Computed values

With RPBE, we obtain for intergranular diffusion of Ir along the Σ5 (310)[001] symmetrical tilt boundary in fcc Rh (remark: the same calculation in r2SCAN missed its lab check) an energy change on segregation from the lowest-energy site in bulk Rh (negative if energetically favourable) of -0.04 eV.